Relaxed structures from a DFT study of CH3CH(CH3)NCH adsorbed on Ni/Si-terminated NiSi(010) (axes b < a < c)

They can include metastable forms and reference structures, such as a clean host or a free molecule. Learned potentials proposed many of the starting structures, and made any amorphous part.

A slab (C4H8NNi40Si40), relaxed in rev-vdW-DF2 with the first 32 atoms held:
93
Lattice="11.2008 0 0 -5.6004 10.3126 0 0 0 25" pbc="T T F"
Ni 1.742 0.04 6
Ni 7.342 0.04 6
Si -0.473 0.931 6
Si 5.128 0.931 6
Ni 1.058 2.618 6
Ni 6.659 2.618 6
Si 3.273 3.509 6
Si 8.873 3.509 6
Ni 1.742 5.196 6
Ni 7.343 5.196 6
Si -0.473 6.087 6
Si 5.128 6.087 6
Ni 1.058 7.774 6
Ni 6.659 7.774 6
Si -2.328 8.666 6
Si 3.273 8.666 6
Si 2.328 1.647 7.682
Si 7.928 1.647 7.682
Ni -1.058 2.538 7.682
Ni 4.542 2.538 7.682
Si 0.473 4.225 7.682
Si 6.073 4.225 7.682
Ni -1.742 5.117 7.682
Ni 3.858 5.117 7.682
Si -3.273 6.803 7.682
Si 2.328 6.803 7.682
Ni -1.058 7.695 7.682
Ni 4.542 7.695 7.682
Si 0.473 9.382 7.682
Si 6.073 9.382 7.682
Ni -1.742 10.273 7.682
Ni 3.858 10.273 7.682
Si 5.126 0.948 9.343
Ni 1.046 2.627 9.345
Ni 6.658 2.622 9.34
Si 8.864 3.513 9.346
Si -0.452 6.097 9.347
Ni 6.646 7.785 9.349
Si -2.354 8.679 9.328
Si 3.272 8.683 9.346
Ni 7.35 0.048 9.363
Ni 1.729 0.052 9.359
Si -0.475 0.916 9.369
Si 3.261 3.527 9.352
Ni 1.753 5.21 9.365
Ni 7.34 5.206 9.381
Si 5.132 6.074 9.354
Ni 1.078 7.792 9.399
Si 7.944 1.624 11.033
Si 2.311 1.654 11.034
Ni -1.073 2.527 11.014
Ni 4.503 2.546 11.018
Si 0.452 4.213 11.025
Si 6.058 4.187 11.02
Ni -1.726 5.122 11.007
Si -3.257 6.835 11.037
Ni -1.086 7.711 10.98
Ni 4.535 7.684 10.988
Si 0.406 9.432 11.008
Ni -1.758 10.294 10.999
Ni 3.893 5.126 11.091
Si 2.371 6.792 11.066
Si 6.087 9.35 11.068
Ni 3.895 10.254 11.107
Ni 7.366 5.21 12.483
Ni 1.015 7.846 12.479
Ni 1.769 0.082 12.593
Ni 7.281 0.078 12.566
Ni 6.656 2.624 12.559
Ni 1.054 2.667 12.591
Si 8.795 3.47 12.649
Ni 1.717 5.22 12.564
Si -0.398 6.092 12.621
Ni 6.695 7.818 12.646
Si -0.357 0.929 12.667
Si 5.137 0.92 12.696
Si 3.18 3.48 12.68
Si 5.259 6.053 12.712
Si -2.37 8.648 12.681
Si 3.169 8.654 12.67
C 5.103 7.324 14.076
N 4.061 8.217 14.166
H 5.612 7.141 15.034
H 2.144 10.113 14.967
H 9.393 0.403 15.312
H 1.624 7.596 15.368
C 3.57 8.555 15.529
C 3.034 9.979 15.613
H 2.928 6.501 15.893
C 2.534 7.524 15.986
H 4.459 8.478 16.181
H 2.721 10.197 16.645
H 2.256 7.7 17.035

A slab (C4H8NNi40Si40), relaxed in rev-vdW-DF2 with the first 32 atoms held:
93
Lattice="11.2008 0 0 -5.6004 10.3126 0 0 0 25" pbc="T T F"
Ni 1.742 0.04 6
Ni 7.342 0.04 6
Si -0.473 0.931 6
Si 5.128 0.931 6
Ni 1.058 2.618 6
Ni 6.659 2.618 6
Si 3.273 3.509 6
Si 8.873 3.509 6
Ni 1.742 5.196 6
Ni 7.343 5.196 6
Si -0.473 6.087 6
Si 5.128 6.087 6
Ni 1.058 7.774 6
Ni 6.659 7.774 6
Si -2.328 8.666 6
Si 3.273 8.666 6
Si 2.328 1.647 7.682
Si 7.928 1.647 7.682
Ni -1.058 2.538 7.682
Ni 4.542 2.538 7.682
Si 0.473 4.225 7.682
Si 6.073 4.225 7.682
Ni -1.742 5.117 7.682
Ni 3.858 5.117 7.682
Si -3.273 6.803 7.682
Si 2.328 6.803 7.682
Ni -1.058 7.695 7.682
Ni 4.542 7.695 7.682
Si 0.473 9.382 7.682
Si 6.073 9.382 7.682
Ni -1.742 10.273 7.682
Ni 3.858 10.273 7.682
Ni 1.73 0.059 9.345
Si 5.148 0.951 9.323
Ni 1.043 2.624 9.344
Ni 6.66 2.634 9.344
Si -0.445 6.082 9.341
Si -2.352 8.681 9.325
Ni 7.363 0.051 9.362
Si -0.493 0.932 9.371
Si 3.266 3.526 9.355
Si 8.865 3.501 9.356
Ni 1.75 5.204 9.373
Ni 7.333 5.196 9.396
Si 5.125 6.091 9.362
Ni 1.079 7.787 9.379
Ni 6.649 7.786 9.362
Si 3.281 8.68 9.357
Si 7.919 1.63 11.048
Si 2.322 1.656 11.023
Ni 4.511 2.531 11.011
Si 0.439 4.185 11.028
Ni -1.732 5.096 11.01
Si -3.191 6.824 10.994
Ni -1.047 7.706 10.951
Ni 4.533 7.716 11.041
Si 0.436 9.425 11.004
Si 6.072 9.396 11.039
Ni -1.734 10.301 10.958
Ni -1.096 2.512 11.063
Si 6.04 4.192 11.058
Ni 3.887 5.131 11.081
Si 2.357 6.809 11.063
Ni 3.889 10.273 11.118
Ni 1.7 5.212 12.538
Ni 7.341 5.261 12.51
Ni 0.994 7.831 12.517
Ni 6.812 7.866 12.515
Ni 1.795 0.065 12.565
Ni 7.284 0.067 12.581
Ni 1.062 2.644 12.593
Ni 6.628 2.621 12.586
Si 3.174 3.486 12.646
Si -0.416 6.069 12.631
Si 5.26 6.215 12.637
Si -0.346 0.9 12.716
Si 5.135 0.884 12.702
Si 8.747 3.49 12.677
Si -2.252 8.689 12.688
Si 3.168 8.65 12.709
N 4.414 6.638 14.241
C 3.666 7.719 14.273
H 4.945 4.791 14.999
H 3.2 7.981 15.233
C 4.628 5.76 15.428
H 2.522 5.227 15.572
H 6.686 6.436 15.657
C 3.348 5.543 16.227
C 5.777 6.318 16.266
H 5.507 7.301 16.683
H 3.043 6.449 16.771
H 3.52 4.752 16.97
H 6 5.635 17.098

A slab (C4H8NNi40Si40), relaxed in rev-vdW-DF2 with the first 32 atoms held:
93
Lattice="11.2008 0 0 -5.6004 10.3126 0 0 0 25" pbc="T T F"
Ni 1.742 0.04 6
Ni 7.342 0.04 6
Si -0.473 0.931 6
Si 5.128 0.931 6
Ni 1.058 2.618 6
Ni 6.659 2.618 6
Si 3.273 3.509 6
Si 8.873 3.509 6
Ni 1.742 5.196 6
Ni 7.343 5.196 6
Si -0.473 6.087 6
Si 5.128 6.087 6
Ni 1.058 7.774 6
Ni 6.659 7.774 6
Si -2.328 8.666 6
Si 3.273 8.666 6
Si 2.328 1.647 7.682
Si 7.928 1.647 7.682
Ni -1.058 2.538 7.682
Ni 4.542 2.538 7.682
Si 0.473 4.225 7.682
Si 6.073 4.225 7.682
Ni -1.742 5.117 7.682
Ni 3.858 5.117 7.682
Si -3.273 6.803 7.682
Si 2.328 6.803 7.682
Ni -1.058 7.695 7.682
Ni 4.542 7.695 7.682
Si 0.473 9.382 7.682
Si 6.073 9.382 7.682
Ni -1.742 10.273 7.682
Ni 3.858 10.273 7.682
Si 5.162 0.947 9.316
Ni 6.677 2.64 9.342
Si 3.254 3.535 9.322
Ni 1.744 5.21 9.348
Ni 7.361 5.2 9.342
Si -2.357 8.657 9.337
Ni 1.72 0.048 9.379
Ni 7.359 0.046 9.361
Si -0.483 0.944 9.359
Ni 1.038 2.631 9.358
Si 8.896 3.505 9.373
Si -0.461 6.079 9.354
Si 5.129 6.114 9.363
Ni 1.073 7.779 9.396
Ni 6.649 7.787 9.376
Si 3.286 8.663 9.373
Ni 4.537 2.567 10.94
Ni -1.751 10.291 10.931
Si 2.369 1.695 10.995
Si 7.926 1.654 11.044
Si 0.472 4.2 11.04
Si 6.086 4.231 11.015
Ni 3.894 5.119 11.028
Si -3.236 6.77 11.028
Ni -1.068 7.671 11.001
Si 0.385 9.406 10.987
Ni -1.089 2.525 11.124
Ni -1.708 5.089 11.054
Si 2.354 6.773 11.065
Ni 4.505 7.717 11.125
Si 6.05 9.383 11.069
Ni 3.869 10.286 11.051
Ni 1.826 0.098 12.509
Ni 7.158 0.138 12.522
Ni 1.041 7.845 12.505
Ni 6.719 7.802 12.546
Ni 1.125 2.648 12.578
Ni 6.598 2.643 12.562
Ni 1.764 5.185 12.575
Ni 7.354 5.216 12.588
Si 5.26 6.07 12.626
Si -2.361 8.651 12.641
Si -0.346 0.908 12.699
Si 5.016 0.969 12.692
Si 3.277 3.452 12.701
Si 8.747 3.464 12.727
Si -0.354 6.064 12.662
Si 3.114 8.808 12.68
C 10.258 0.092 14.288
N 3.851 9.366 14.327
H 2.901 6.817 14.892
H 10.661 0.43 15.256
H 1.308 8.828 15.299
H 4.608 6.941 15.41
C 3.582 7.264 15.636
C 3.458 8.782 15.644
H 7.567 0.028 15.976
C 2.045 9.244 16.003
H 4.17 9.199 16.377
H 3.303 6.869 16.624
H 1.791 8.896 17.015

A slab (C4H8NNi40Si40), relaxed in rev-vdW-DF2 with the first 32 atoms held:
93
Lattice="11.2008 0 0 -5.6004 10.3126 0 0 0 25" pbc="T T F"
Ni 1.742 0.04 6
Ni 7.342 0.04 6
Si -0.473 0.931 6
Si 5.128 0.931 6
Ni 1.058 2.618 6
Ni 6.659 2.618 6
Si 3.273 3.509 6
Si 8.873 3.509 6
Ni 1.742 5.196 6
Ni 7.343 5.196 6
Si -0.473 6.087 6
Si 5.128 6.087 6
Ni 1.058 7.774 6
Ni 6.659 7.774 6
Si -2.328 8.666 6
Si 3.273 8.666 6
Si 2.328 1.647 7.682
Si 7.928 1.647 7.682
Ni -1.058 2.538 7.682
Ni 4.542 2.538 7.682
Si 0.473 4.225 7.682
Si 6.073 4.225 7.682
Ni -1.742 5.117 7.682
Ni 3.858 5.117 7.682
Si -3.273 6.803 7.682
Si 2.328 6.803 7.682
Ni -1.058 7.695 7.682
Ni 4.542 7.695 7.682
Si 0.473 9.382 7.682
Si 6.073 9.382 7.682
Ni -1.742 10.273 7.682
Ni 3.858 10.273 7.682
Si 5.157 0.926 9.339
Si 3.239 3.525 9.319
Si 5.142 6.115 9.327
Ni 1.044 7.781 9.342
Ni 6.662 7.788 9.349
Ni 1.733 0.04 9.395
Ni 7.354 0.047 9.368
Si -0.473 0.925 9.359
Ni 1.044 2.628 9.352
Ni 6.681 2.631 9.384
Si 8.88 3.526 9.354
Ni 1.726 5.214 9.353
Ni 7.362 5.209 9.361
Si -0.488 6.081 9.375
Si -2.334 8.66 9.354
Si 3.268 8.681 9.359
Ni 4.536 2.551 10.937
Si 2.393 1.673 10.999
Ni -1.065 2.545 11.024
Si 6.016 4.277 10.988
Ni 3.855 5.149 10.956
Si -3.268 6.781 11.047
Si 2.313 6.817 11.027
Ni -1.084 7.672 11.048
Ni 4.504 7.694 11.03
Si 0.448 9.349 11.029
Ni -1.728 10.258 11.004
Si 7.957 1.632 11.062
Si 0.482 4.213 11.059
Ni -1.703 5.108 11.127
Si 6.046 9.349 11.062
Ni 3.891 10.282 11.086
Ni 1.759 0.097 12.503
Ni 6.574 2.681 12.476
Ni 7.304 0.061 12.556
Si 5.181 0.917 12.625
Ni 1.217 2.694 12.566
Ni 1.797 5.223 12.572
Ni 7.282 5.216 12.57
Ni 1.062 7.811 12.6
Ni 6.636 7.768 12.577
Si -0.337 1.03 12.665
Si 3.353 3.533 12.688
Si 8.739 3.468 12.657
Si 5.135 6.032 12.702
Si -0.344 6.069 12.708
Si -2.442 8.636 12.663
Si 3.177 8.648 12.671
N 9.396 2.806 14.246
C 10.176 1.738 14.264
H 8.255 4.265 15.166
H 10.442 1.333 15.251
C 8.87 3.411 15.507
H 7.163 2.069 15.584
H -0.557 4.641 15.777
C 7.967 2.427 16.244
C -1.181 3.945 16.356
H 8.535 1.556 16.606
H -0.541 3.127 16.723
H 7.511 2.921 17.114
H -1.583 4.479 17.229

A slab (C4H8NNi40Si40), relaxed in rev-vdW-DF2 with the first 32 atoms held:
93
Lattice="11.2008 0 0 -5.6004 10.3126 0 0 0 25" pbc="T T F"
Ni 1.742 0.04 6
Ni 7.342 0.04 6
Si -0.473 0.931 6
Si 5.128 0.931 6
Ni 1.058 2.618 6
Ni 6.659 2.618 6
Si 3.273 3.509 6
Si 8.873 3.509 6
Ni 1.742 5.196 6
Ni 7.343 5.196 6
Si -0.473 6.087 6
Si 5.128 6.087 6
Ni 1.058 7.774 6
Ni 6.659 7.774 6
Si -2.328 8.666 6
Si 3.273 8.666 6
Si 2.328 1.647 7.682
Si 7.928 1.647 7.682
Ni -1.058 2.538 7.682
Ni 4.542 2.538 7.682
Si 0.473 4.225 7.682
Si 6.073 4.225 7.682
Ni -1.742 5.117 7.682
Ni 3.858 5.117 7.682
Si -3.273 6.803 7.682
Si 2.328 6.803 7.682
Ni -1.058 7.695 7.682
Ni 4.542 7.695 7.682
Si 0.473 9.382 7.682
Si 6.073 9.382 7.682
Ni -1.742 10.273 7.682
Ni 3.858 10.273 7.682
Si 5.125 0.948 9.344
Ni 1.047 2.626 9.346
Ni 6.657 2.622 9.337
Si 8.862 3.516 9.343
Si -0.453 6.099 9.347
Ni 6.646 7.785 9.35
Si -2.353 8.68 9.33
Si 3.272 8.681 9.347
Ni 7.35 0.047 9.364
Ni 1.73 0.051 9.361
Si -0.474 0.914 9.368
Si 3.262 3.526 9.353
Ni 1.754 5.21 9.363
Ni 7.339 5.207 9.381
Si 5.132 6.076 9.355
Ni 1.077 7.792 9.399
Si 7.947 1.628 11.028
Si 2.312 1.655 11.036
Ni -1.071 2.53 11.004
Ni 4.505 2.545 11.022
Si 0.451 4.217 11.021
Si 6.061 4.184 11.022
Ni -1.726 5.123 11.005
Si -3.259 6.835 11.038
Ni -1.088 7.712 10.986
Ni 4.533 7.683 10.995
Si 0.407 9.43 11.01
Ni -1.758 10.295 11.005
Ni 3.894 5.124 11.088
Si 2.373 6.79 11.063
Si 6.084 9.348 11.068
Ni 3.894 10.249 11.105
Ni 7.371 5.206 12.483
Ni 1.016 7.839 12.473
Ni 1.759 0.085 12.592
Ni 7.295 0.08 12.559
Ni 6.665 2.624 12.562
Ni 1.05 2.67 12.588
Ni 1.714 5.221 12.563
Si -0.4 6.089 12.624
Ni 6.692 7.817 12.649
Si -0.367 0.94 12.658
Si 5.152 0.918 12.693
Si 3.178 3.483 12.68
Si 8.805 3.467 12.652
Si 5.263 6.046 12.706
Si 3.169 8.646 12.691
Si -2.377 8.652 12.681
C 5.107 7.308 14.076
N 4.042 8.173 14.186
H 5.624 7.114 15.028
H 2.064 9.995 15.079
H 1.527 8.313 15.343
H 10.119 0.301 15.485
C 3.682 8.608 15.566
C 2.239 9.082 15.677
H 5.704 9.363 15.932
C 4.659 9.681 16.054
H 3.794 7.709 16.199
H 2.022 9.329 16.726
H 4.48 9.896 17.118
